Q: What does r²SCAN+rVV10 give for a cluster of 2 Sb atoms on adsorbate-free Si(100) in the p(2×2) buckled-dimer reconstruction (lowest form found, unreacted with the surface) (remark: this method missed its lab check; the intact adatom is only metastable)?
A: The per-atom dissociation energy of the supported cluster into isolated adatoms is 0.76 eV and the E$_{detach}$ (one atom to an isolated adatom) is 1.51 eV.

Q: What does RPBE give for a supported Rh_4 cluster on θ-TaN(0001) terminated by a complete NH layer at the next N positions (lowest form found, unreacted with the surface) (remark: the same calculation in r2SCAN+rVV10 missed its lab check; the intact adatom is only metastable; rests on an intact structure that is metastable against reacting with the surface; an idealized termination)?
A: The per-atom dissociation energy of the supported cluster into isolated adatoms is 1.66 eV.

Task: estimate the RPBE result for 4-atom Fe cluster on the Ir(111) surface (lowest form found, unreacted with the surface) (remark: the same calculation in r2SCAN+rVV10 missed its lab check).
Answer: per-atom dissociation energy of the supported cluster into isolated adatoms 0.11 eV, E$_{detach}$ (one atom to an isolated adatom) 0.26 eV, E$_{form}$ per atom (vs. bulk metal) 0.37 eV, E$_{bind}$ per atom, free-atom reference (positive = stable) 3.90 eV and dissociation energy into adsorbed 2-atom and 2-atom clusters 0.43 eV

Q: What does DFT (PBEsol) give for Ru_5 on hydroxylated monoclinic HfO$_2$(-111), terminal OH density 2.3 nm⁻², bridging OH density 2.3 nm⁻² (lowest form found, unreacted with the surface) (remark: the same calculation in r2SCAN+rVV10 missed its lab check; the intact adatom is only metastable; rests on an intact structure that is metastable against reacting with the surface)?
A: The per-atom dissociation energy of the supported cluster into isolated adatoms is 1.75 eV and the E$_{detach}$ (one atom to an isolated adatom) is 2.89 eV.